monoclinic hafnium oxide, As substituting for O (AsO), on the O site with 3 Hf neighbours at a mean 2.08 Å, net spin 0 μB at charge +3 and 1 μB at charge +2, in a metastable form at charge +3 by DD-r²SCAN (remark: it has rearranged away from the named sites; one charge is never the lowest (negative U)) => offset ΔQ of the potential energy curve minima for charge states +3 and +2 5.77 amu^½ Å, maximum atomic displacement between charge states +3 and +2 0.51 Å